{"formula": "cubic Ba2BiTaO6", "xc": "r²SCAN", "energy relative to the Pmm2 structure [meV/atom]": -117.5}
{"formula": "CaPbSn2O6", "sg": "No. 123", "xc": "SevenNet-l3i5 (machine-learned potential)", "energy relative to the Pmm2 structure [meV/atom]": 25.39}